Simulation summary

With PBEsol, we obtain for RuFe2 (100) [Fmmm, no. 69] (7.2 Å thick film) (remark: doubtful: it includes the strain energy of another functional's geometry) a γ_surf of 3.08 J/m^2.

Calculations on a (110) slab of anatase (TiO2) (4.0 Å thick film) with Buckingham (force field) yield a γ_surf of 2.25 J/m^2. When TiO2 (anatase, I41/amd) is measured, the mean surface energy is 0.7 J/m².